Calculated properties

compound; space group; system; functional; remark; result
antipolar orthorhombic (Pbca) ZrO₂ doped with 12.5 cat.% Al, charge-compensated by oxygen vacancies on 3.12% of the O sites; -; clamped to the polar phase's (001) plane at 0% biaxial strain, in its own lowest orientation, one quasi-random Zr28Al4O62 cell; r²SCAN+rVV10; -; "mean Al charge state from Bader partitioning, positive for electron loss 2.59 e; mean Zr charge state from Bader partitioning, positive for electron loss 2.68 e; mean O charge state from Bader partitioning, positive for electron loss -1.38 e"
amorphous Al2O3 on monolayer WSe2; -; "O dangling bond (backed by one Al) (charge -1; 1.7 Å into the amorphous Al2O3 from the interface; nearest its centre are O at 0.0 Å, H at 1.0 Å and Al at 1.8 Å) in a stack"; PBEsol on HSE06+D3(BJ) geometries; "atoms' shifts narrowly missed their lab check; one small model of the interface; includes a wider rearrangement of the stack; a bond of the stack has broken; the defect has rebonded away from its first site"; "change in initial-state O 1s binding energy caused by the defect at one atom 0.0 Å from its centre 0.01 eV; change in initial-state Al 2p binding energy caused by the defect at one atom 1.8 Å from its centre 0.31 eV; change in initial-state Al 2p binding energy caused by the defect at one atom 2.0 Å from its centre -0.17 eV; change in initial-state O 1s binding energy caused by the defect at one atom 2.4 Å from its centre -0.37 eV; initial-state contribution to the defect-induced O 1s binding-energy shift ΔEB of an individual atom 2.7 Å from the defect center (algebraically 3rd highest of 3 distinct shifts at that distance) -0.76 eV; defect-induced O 1s core-level binding energy shift (initial-state approximation, single atom at 2.7 Å from the defect centre, 2nd highest in value of 3 groups there) -0.39 eV"
TiN/o-HfO₂/TiN stack in short circuit ((001)-oriented Pca2_1 film, Ti-terminated (111) electrodes); -; 10 cation planes thick, rock-salt TiN strained to fit the film, abrupt single-domain model, polarization counted from cubic fluorite; PBEsol on r²SCAN+rVV10 geometries; "the same calculation in r2SCAN+rVV10 missed its lab check; includes any change in the interface's bonding"; Φn(P away from electrode) − Φn(P toward electrode) -0.09 eV
amorphous indium gallium zinc oxide with an atomic ratio of In:Ga:Zn = 2:1:1; -; O atom (bonded to 2 In and 2 Zn at 1.93 to 2.20 Å), defect-free, quenched sample 8; r2SCAN; "such values missed their lab check; a learned potential made the glass; the sign means little, as η is near 1"; "oxygen-17 quadrupolar coupling C_Q -0.63 MHz; asymmetry parameter η of the electric field gradient tensor 0.91"
reaction Ru(acac)2(CO)2* → Ru(acac)2(CO)* + CO* on Ru(10-15) precovered with 5.9 CO per nm²; -; 1.69 nm² cell, acac: acetylacetonate; harmonic transition-state theory on RPBE//rev-vdW-DF2; "any barrier to entering the layer is left out; may be too fast, as any rise to the separated fragments isn't counted"; log10(reaction probability per collision from the gas) at 300 °C, site blocking by the layer ignored -28.5
3-atom Sb nanocluster on the adsorbate-free NiSi(010) surface (Pnma, b the shortest lattice vector); -; lowest form found, including any reaction with the surface; RPBE; "the same calculation in r2SCAN+rVV10 missed its lab check; may include a change of the surface itself; it reacts with the surface, and a lower structure may well be missing; the thin slab distorts; the surface is metastable, as it has a lower form"; average adatom–adatom binding energy per atom of the cluster, isolated-adatom reference (positive = attractive) -0.17 eV
reduced-density amorphous InGaZnO₄ (ρ = 4.75 g cm⁻³); -; "O atom (bonded to 1 In, 1 Ga and 1 Zn; to 2 In, 1 Ga and 1 Zn without the defect; 3.11 Å from the defect) at two interstitial H from a split H2 (charge 0; as one H on metal and a hydroxyl; the metals nearest to either H are In at 1.7 Å, Zn at 2.4 Å, Zn at 2.4 Å, In at 2.8 Å and Zn at 3.4 Å)"; HSE06 on r²SCAN geometries; "such values missed their lab check; a learned potential made the glass; the structure isn't a minimum in HSE06"; oxygen-17 quadrupolar coupling C_Q -3.74 MHz
alpha-quartz SiO₂; -; Al(Si)-B(Si) complex, in its lowest form at each charge; HSE06; "the pair may not be bound; not checked against measurements"; "hydrostatic strain-induced shift in formation energy for charge state q = -2 at ΔV/V = -1.5%, with EF at the valence band maximum -12 meV; hydrostatic strain-induced shift in formation energy for charge state q = -2 at ΔV/V = +1.5%, with EF at the valence band maximum 5 meV; change in defect formation energy at -2% biaxial strain in the (001) plane for charge state -2, with the Fermi level at the VBM -6 meV; change in defect formation energy at +2% biaxial strain in the (001) plane for charge state -2, with the Fermi level at the VBM -34 meV; strain-induced shift in formation energy for the lowest-energy defect orientation, uniaxial stress along [100], -1% strain, q = -2, EF = E_VBM -23 meV; strain-induced shift in formation energy for the lowest-energy defect orientation, uniaxial stress along [100], +1% strain, q = -2, EF = E_VBM -49 meV"
gaseous Se(NH2)(NHtBu); -; name: amido(tert-butylamido)selenium; CCSD(T)//ωB97X-D3(BJ); "not checked against measurements; the ion is at best metastable"; "AIE 7.49 eV; adiabatic electron affinity (EA_a) -0.13 eV; first VDE of the corresponding monoanion 1.25 eV"
reaction Ni(s) + H2O2(g) → NiO(s) + H2O(g); -; -; r²SCAN+rVV10//rev-vdW-DF2; not checked against measurements; "reaction energy (electronic) -3.66 eV; Gibbs reaction energy at 200 °C, all gases at 1 bar each -3.59 eV; Gibbs reaction energy at 300 °C, all gases at 1 bar each -3.57 eV; Gibbs reaction energy at 400 °C, all gases at 1 bar each -3.55 eV"
B1 PbS; -; F(S); r²SCAN+rVV10 with HSE06 band edges; "a further charge may be stable; this method missed its lab check"; "highest stable defect charge state 1 e; lowest thermodynamically stable charge state 0.00 e"
ZrF₄ in amorphous form; -; reaction ZrBr4* → Zr vacancy + ZrBr4(g) at a top Zr atom (originally bonded to 6 F), 1.39 nm² cell; r²SCAN+rVV10; "not checked against measurements; a state may be metastable; one site of one small amorphous model"; energy cost of releasing the etch product from the surface into the gas phase 1.19 eV
amorphous CaMgSi₂O₆ network; -; reaction Ca-O + NH3 → Ca-NH2 + H-O of one molecule with one Ca-O bond, at one 2.44 Å bond picked as typical, with the attacked Ca bonded to 5 O, and the leaving O to 1 Si, 1 Mg and 2 Ca at angles of 90°, 95° and 123° to the bond; transition-state theory on r²SCAN+rVV10; "not checked against measurements; a learned potential made the glass; other bonds change too; a higher saddle may lie on the way; no tunnelling or back reaction"; "log10 of the attempt frequency in s⁻¹ at 25 °C, including the zero-point energy factor 14.7; log10 of the attempt frequency in s⁻¹ at 400 °C, including the zero-point energy factor 13.6; log10 of the attempt frequency in s⁻¹ at 900 °C, including the zero-point energy factor 13.2"
Zr_1 on Pt(100); -; -; PBEsol; the same calculation in r2SCAN+rVV10 missed its lab check on metal adatoms; Ead, free-atom reference (negative for exothermic adsorption) -9.767 eV
amorphous Ga2O3; -; "Ga atom (with a share of the trapped electrons; neighbours O at 1.87, 1.91 and 1.91 Å; nearest metal Ga at 2.49 Å; 1.65 Å from the defect) at an O vacancy holding one H (charge -1; as H on metal; the missing O was bonded to 3 Ga; nearest metals Ga at 1.4 Å, Ga at 1.7 Å, Ga at 2.1 Å, Ga at 3.1 Å and Ga at 3.5 Å)"; r2SCAN; "not checked against measurements; a learned potential made the glass; metals trap two of the electrons; without the cell's charged background, about 0.2 eV higher per unit of positive charge; with the core hole its sign may differ"; "initial-state chemical shift of the Ga 1s binding energy from its mean in the defect-free film -0.27 eV; Ga 1s BE shift (initial state only, same atom, defective minus pristine) -0.13 eV"
single Cl atom on the (110) facet of NiAl terminated by both Al and Ni, precovered with 7.5 Cl per square nanometre; -; 0.94 nm² cell; rev-vdW-DF2; -; "nearest-neighbour Cl_ads–Ni_surf distance 2.37 Å; nearest-neighbour Cl_ads–Al_surf distance 2.49 Å"
TiN/o-Hf₀.₅Zr₀.₅O₂/TiN stack in short circuit ((001)-oriented Pca2_1 film, Ti-terminated (111) electrodes); -; 8 cation planes thick, ordered alloy, rock-salt TiN strained to fit the film, abrupt single-domain model, polarization counted from cubic fluorite, with Sc in place of all the outermost cations and 1/2 O removed for each outermost cation at its top interface; spin-polarized r²SCAN+rVV10 on geometries relaxed without spin; not checked against measurements; ΔE (Pup state minus P_down state) -0.57 J/m2
initially bare wurtzite ZnO(10-10), then modified (O replaced by 2 Cl: 1.5 per nm²); -; recoil ejection of Zn from the surface, kick along the outward normal to the Zn atom, which has 2 Zn-O and 2 Zn-Cl bonds to the surface and lies 2.85 Å below the highest atom, 1.34 nm² cell at 0 K, one trajectory after a recoil of 13.85 eV, the departing fragment being the kicked atoms with any ligands that hung on them, less any that have broken away; r²SCAN molecular dynamics; -; "rise of the departing fragment at 8.43 fs 0.53 Å; rise of the departing fragment at 17.53 fs 1.07 Å; rise of the departing fragment at 25.57 fs 1.51 Å; rise of the departing fragment at 35.45 fs 2.03 Å; rise of the departing fragment at 45.85 fs 2.56 Å; rise of the departing fragment at 55.38 fs 3.00 Å"
Cl on a Si site at the Si-terminated NiSi₂(111)/N-terminated TiN(111) coincidence interface; -; one solute atom per 0.88 nm², matched at 7:12 surface cells, rotated by 10.9°, TiN strained by -2.8% and -2.8%; r2SCAN; "this method missed its lab check; an idealized interface, with no sites tried inside the TiN; the fracture surfaces are metastable; a lower, rearranged form isn't counted; the conductor would break within itself first"; "effect of solute on work of separation, per solute atom, Rice-Wang (positive = cohesion-enhancing, negative = embrittling), NiSi₂-side fracture surface carrying the solute -3.43 eV; change in work of separation per unit area, solute on the NiSi₂ fracture surface -0.63 J/m2"
amorphous In-Ga-Zn oxide (In:Ga:Zn = 1:1:2); -; "In atom (bonded to 5 O; 3.88 Å from the defect) at an O vacancy holding two H (charge +2; as one H on metal and a hydroxyl; the missing O was bonded to 1 Ga and 2 Zn; nearest metals Ga at 1.9 Å, Zn at 2.0 Å, Zn at 2.5 Å, Ga at 3.3 Å and Zn at 3.4 Å)"; LAK on r²SCAN geometries; "such values missed their lab check, which had only other elements; a learned potential made the glass"; QCC C_Q for In-115 138 MHz
cubic Y₂O₃; Ia3̄; Si(Y), on the Y site with 6 O neighbours at a mean 2.28 Å, net spin 1 μB at charge +2 and 0 μB at charge +1; HISS; "the host also self-traps holes; such barriers missed their lab check, and real ones can be far lower"; "classical thermal barrier for hole capture from the 1D configuration-coordinate model, starting charge state +1 0.00 eV; Marcus barrier for valence-band hole capture by the +1 charge state 0.01 eV"
alpha-quartz GeO₂; P3₁21; N(O), net spin 1 μB at charge 0 and 0 μB at charge -1; HSE06; -; "mass-weighted structural difference ΔQ = (Σ mi ΔR_i²)^½ between charge states 0 and -1 2.64 amu^½ Å; largest shift in atomic position between the relaxed 0 and -1 charge states 0.17 Å"
Ag/ML-MoS₂ (single adatom) at 1.5% biaxial tension; -; -; transition-state theory on PBEsol with r²SCAN+rVV10's prefactor; "the same calculation in r2SCAN+rVV10 missed its lab check on barriers; only a scale, as the barrier is under 3 kT"; "adatom hop rate per path along the easy diffusion direction at 100 °C 7.9e+10 s⁻¹; adatom hop rate per path along the easy diffusion direction at 250 °C 1.6e+11 s⁻¹; adatom hop rate per path along the easy diffusion direction at 400 °C 2.3e+11 s⁻¹"
bare amorphous Al2O3; -; etch step CF4(g) → CF3 (on 1 Al and 1 O) + F (on 1 Al) (CF4 breaking its C-F bond), 1.11 nm² cell; RPBE//r²SCAN+rVV10; "not checked against measurements; one patch of a glass that a learned potential made"; "activation energy from the adsorbed state 1.46 eV; energy of the transition state with respect to the infinitely separated reactants 1.57 eV; Ea (reverse) 3.26 eV; overall Ea (max. rise from any state to a later state) 1.57 eV"